HSE06+D3 gives CH₄N₂Se in P2₁2₁2, #18 (P = 1 GPa) a calculated minimum direct energy gap of 4.118 eV.

DFT (PBEsol) gives Na₂InAlS₄ in I4̄, #82 a static relative permittivity of 7.9.

r2SCAN meta-GGA gives TaAsP in P2/c, #13 (+1.6% [010] uniaxial strain) a distance from phosphorus to the furthest atom in its first coordination sphere of 2.999 Å and an average strain perpendicular to the loading direction of -0.280 %.

DFT (PBEsol) predicts that TaIr in Pm3̄m, #221 has a formation energy of -0.25 eV per atom.

r2SCAN meta-GGA predicts that cadmium tin arsenide in Fdd2, #43 has a volume of 28.4 A^3/atom.

DFT (PBEsol) gives Mg4Sn3GeAs8 in P1 an electron effective mass m* of 0.06 mₑ.

MS-PBEl predicts that Fe₃CoPdMn in P3m1, #156 has a density of electronic states g(E) within roughly 0.2 eV on either side of the Fermi level of 0.684 states/eV per atom, a DOS spin polarization near EF of -28.66 % and a largest on-site spin moment of 3.378 μ_B.

SevenNet-0 (machine-learned potential) gives Hf₃Nb₃Ge₂Si in P6̄2m, #189 an elastic stiffness coefficient c44 of 39.07 GPa, a νH of 0.381, a polycrystalline P-wave velocity of 4.590 km/s, a transverse elastic wave velocity in the polycrystal of 2.013 km/s and an elastic-constant Debye temperature TD of 257.6 K.

PET-OMat-S (machine-learned potential) predicts that CaMg₂Ge₂ in I4/mmm, #139 (remark: without LO-TO splitting) has a highest optical phonon frequency at Γ of 278 cm-1.

MACE-MPA-0 (machine-learned potential) gives CoAg₃Sn₄ in P3̄m1, #164 a formation energy of 0.04 eV per atom.

vdW-DF3-opt2 gives TiPt₂S₂Se₄ in P3̄m1, #164 ((0001) plane strained biaxially by -2%) a density of electronic states g(E) within roughly 0.2 eV on either side of the Fermi level of 0.283 states/eV per atom.

DFT (PBEsol) gives La₃In₃ZrTe₈ in R3̄m, #166 (in the Y₃In₃ZrTe₈ lattice) a density of electronic states g(E) within roughly 0.4 eV on either side of the Fermi level of 0.196 states/eV per atom, a Voigt–Reuss–Hill shear modulus of 23.15 GPa, a polycrystalline Young's modulus (Hill) of 56.61 GPa, an elastic stiffness coefficient c11 of 59.92 GPa, an elastic stiffness coefficient c12 of 14.74 GPa and an elastic stiffness coefficient c13 of 23.23 GPa.

PBEsol+DMFT gives Ti₈Sn in I4/mmm, #139 a maximum long-time d-shell magnetic moment in the paramagnetic phase of 0.208 μ_B, a max. instantaneous d moment of 1.687 μ_B and a quasiparticle mass enhancement of 1.232.

MS1 predicts that PdCu₄Mg₃Zn in Fmm2, #42 has a density of electronic states g(E) within roughly 0.2 eV on either side of the Fermi level of 0.310 states/eV per atom.

MS-PBEl predicts that Ti4RuAu in P4/mmm (+2.4% uniaxial strain along [001]) has a density of electronic states g(E) within roughly 0.2 eV on either side of the Fermi level of 0.554 states/eV per atom.

r2SCAN meta-GGA predicts that HfZrO4 in P-4m2 (+1.2% biaxial strain in the (001) plane) has a calculated E_gap of 4.59 eV.